Computed values

α-cristobalite SiO2(101) with 4.9 single Si-OH groups per nm², reaction O-GaMe2* + O3 → O-GaMe(CH2-OOOH)* (oxidant's insertion; following O-H* + GaMe3 → O-GaMe2* + CH4; the grafted Ga is bonded to one O and one OH of the surface), 1.63 nm² simulation cell | HSE06-D3(BJ)//r²SCAN+rVV10 (remark: not checked against measurements; one determinant describes ozone poorly) | E_TS − E(separated reactants): 0.51 eV | ΔE‡_rev: 2.65 eV
clean Ru(0001), reaction [C6H17N2Si]* + Hf(NMe2)4 → NMe2* + [C6H17N2Si]Hf(NMe2)3* (Hf(NMe2)4 = tetrakis(dimethylamido)hafnium) at a full inhibitor layer of bis(dimethylamino)dimethylsilane (bound by SiMe2(NMe2)2 → SiC6H17N2* + ½ H2; 1.9 per nm²), 1.57 nm² periodic slab model | optB88-vdW//r²SCAN+rVV10 (remark: not checked against measurements; from a constrained structure, not a true saddle) | energy of the transition state with respect to the separated reactants: 1.79 eV | surface reaction barrier starting from the adsorbed state: 2.67 eV